First-principles data

| formula | space group | system | functional | remark | electron affinity (EA) [eV] |
|---|---|---|---|---|---|
| Ag2CdGeSe2Te2 | Fmm2 | (110) surface, 9.2 Å film | HISS+SOC | - | 4.19 |
| Cu$_2$GeHgS$_2$Se$_2$ (110) | Fmm2 | 11.2 Å slab | HSE12 | - | 5.49 |
| Cd$_2$Se$_5$Zn$_3$ (11$\bar{2}$0) | R3m | 8.2 Å slab | r2SCAN+D3(BJ)-ATM | - | 3.88 |
| NiWO4 | P2/c | (010) surface, 11.2 Å film | PBEsol | not the ground state | 6.82 |
| CdMg$_2$Te$_3$ (010) | Cc | 6.8 Å slab | LDA | - | 3.76 |
| Li$_4$O$_5$U (110) | I4/m | 9.5 Å slab | PBEsol+SOC | - | 3.35 |
| lapieite (CuNiS$_3$Sb) | - | (010) surface plane, 7.4 Å slab | vdW-DF2 | - | 5.46 |
| strontium hexafluorogermanate (SrGeF$_6$) | Fm$\bar{3}$m | (110) surface plane, 8.9 Å slab | N12 | - | 3.16 |